Computed values

With r2SCAN+rVV10, we obtain for an O atom (in C12H27HfO3; bonded to C and Hf; accepting an H bond from O; O-C 1.42 Å, O-Hf 2.00 Å; one of 2 alike) of the adsorbed product of the step O-H* + Hf(OtBu)4 → O-Hf(OtBu)3* + tBuOH on (0001)-oriented α-Al2O3 with its surface hydroxylated to 15.3 bridging OH per nm² (at a coverage of 0.73/nm²) (remark: the product may have lower forms) an accepted H-bond length (H···acceptor, O donor) of 1.79 angstrom and a z − z(top heavy atom of the adsorbate-free surface) of 2.3 angstrom.
Calculations on a Cl atom (bonded to Hf; accepting an H bond from O; Cl-Hf 2.41 Å; one of 2 alike) of intact adsorbed HfCl4 on α-cristobalite SiO2(101) with 4.9 single silanols per nm² (coverage 0.61 per nm²) with r2SCAN+rVV10 yield an accepted H-bond length (H···acceptor, O donor) of 2.54 angstrom and a z − z(top heavy atom of the adsorbate-free surface) of 0.9 angstrom.